First-principles data

Si vacancy with added 3 H near the interface of HfO2/SiO2 on Si0.75Ge0.25(001) strained to Si, Si0.75Ge0.25 side, 3.1 Å from interface 1, i.e. the upper (001) face of Si0.75Ge0.25 meeting SiO2; DFT-r2SCAN (remark: one site in one model; the defect moves or rebonds away from this site; not checked against measurements); binding energy (positive if bound) relative to 3 separate atoms of interstitial H 6.6 Å into the Si0.75Ge0.25 (Fermi level at mid-gap of Si0.75Ge0.25) 6.65 eV; binding energy (positive if bound) relative to 3 separate atoms of interstitial H 6.6 Å into the Si0.75Ge0.25 (Fermi level at the CBM of Si0.75Ge0.25) 5.37 eV